Computed values

crystal  symmetry  system  functional  result
SrMgLa₂  Pmm2, #25  -  HSEsol  theoretical band gap 0.00 eV
ZrTiSi₄  Amm2, #38  -  PBEsol  electron-phonon coupling constant λ 0.170; electrons' mean free path at 300 K 14.81 nm
W₆MoSn  Pm3̄, #200  -  MS1  density of states within about 0.2 eV of the Fermi level 0.580 states/eV per atom
Sc2Ni2Te  P-6m2  -  r2SCAN  volume 19.3 Å³/atom
In₄P₃Sb  Amm2, #38  -  GFN1-xTB (tight binding)  volume 28.2 Å³/atom
IrAgZn₄Si₂  P6̄m2, #187  fixed IrRhZn₄Si₂ cell  HSEsol  theoretical band gap 0.00 eV
Ge5Si2C  P3m1  -0.75% uniaxial strain along [11-20]  TASK  theoretical band gap 0.00 eV
Ga₄Al₂BP₇  R3m, #160  -  PET-OMAD-S (machine-learned potential)  formation energy -0.34 eV/atom